compound & space group & system & functional & result \\
\hline
InAlP$_2$ & P$\bar{4}$m2, #115 & Ir$_{Al}$ defect & DFT (r2SCAN) & Bader charge of the Ir atom in charge state +2 -0.15 e; Bader charge of the Ir atom in charge state +1 -0.12 e \\
MgZnSe2 & P-4m2 & Ir on Zn's site, an ordered alloy & r2SCAN+rVV10 & Bader charge of the Ir atom in charge state +2 0.32 e; Bader charge of the Ir atom in charge state +1 0.30 e; Bader charge of the Ir atom in charge state 0 0.26 e; Bader charge of the Ir atom in charge state -1 -0.03 e \\